formula & symmetry & system & functional & remark & result \\
\hline
Cd3Ga2SnO8 & Cm & +2% biaxial strain in the (100) plane & DFT (PBE) & doubtful & hole mass (harmonic mean over directions) 5.491 m_e \\
MgGeN$_{2}$ & No. 14 & biaxially strained by +1% in the (010) plane & RPBE & doubtful & hole mass (harmonic mean over directions) 0.936 m_e \\
Ca$_{3}$BN$_{3}$ & No. 123 & uniaxial [100] strain of +0.75% & DFT-LDA & doubtful & hole mass (harmonic mean over directions) 0.604 m_e \\
Mg2SnGeO6 & R3 & +2% uniaxial strain along [11-20] & DFT (PBE) & doubtful & hole mass (harmonic mean over directions) 1.932 m_e \\
AlInAsP & No. 25 & -3% (001) biaxial strain, out-of-plane dimension fixed & DFT (PBEsol) & - & hole mass (harmonic mean over directions) 0.206 m_e; energy relative to the unstrained cell 23.65 meV/atom; mean in-plane stress, positive in tension -5.435 GPa \\
alpha-Al2O3 & R-3c & - & DFT-LDA & doubtful & hole mass (harmonic mean over directions) 1.209 m_e \\
ZrHfPb$_{2}$O$_{6}$ & No. 160 & - & DFT (PBE) & - & hole mass (harmonic mean over directions) 0.852 m_e \\
GeSi$_{2}$N$_{4}$ & No. 9 & - & DFT (PBE) & doubtful & hole mass (harmonic mean over directions) 1.415 m_e \\
HfGeSi$_{2}$O$_{8}$ & No. 119 & biaxially strained by -3% in the (001) plane & DFT (PBEsol) & - & hole mass (harmonic mean over directions) 1.681 m_e; mean in-plane stress, positive in tension -12.26 GPa \\
Cd3F2Br2Cl2 & Fmmm & +1% uniaxial strain along [001], other dimensions held & DFT-LDA & doubtful & hole mass (harmonic mean over directions) 0.691 m_e \\
barium calcium tin oxide (BaCaSn$_{2}$O$_{6}$) & P4/mmm & - & DFT (PBEsol) & doubtful: two programs disagree under PBEsol & hole mass (harmonic mean over directions) 1.694 m_e \\
Al$_{5}$GaIn$_{2}$N$_{8}$ & No. 156 & biaxially strained by +1.6% in the (0001) plane & LAK & - & hole mass (harmonic mean over directions) 0.880 m_e \\
hexagonal perovskite MgCsCl$_{3}$ & - & biaxially strained by +1% in the (0001) plane & DFT (PBE) & - & hole mass (harmonic mean over directions) 2.462 m_e; energy relative to the unstrained cell 0.308 meV/atom; mean in-plane stress, positive in tension 0.283 GPa \\
Tl$_{3}$AsSe$_{3}$ & No. 160 & - & r2SCAN meta-GGA & - & hole mass (harmonic mean over directions) 0.446 m_e \\
Sc2Ge2Te5 & P-3m1 & -2.4% uniaxial strain along [0001] & rev-vdW-DF2 & - & hole mass (harmonic mean over directions) 0.430 m_e; energy relative to the unstrained cell 2.614 meV/atom; uniaxial stress, positive in tension -1.212 GPa \\
SrAl2TiO6 & I-42m & - & DFT (PBEsol) & - & hole mass (harmonic mean over directions) 1.009 m_e \\